At the DFT-LDA level, B3 N1 P2 (Cmc2_1, orthorhombic) (remark: doubtful: it includes the strain energy of another functional's geometry) shows a formation energy of -0.54 eV per atom.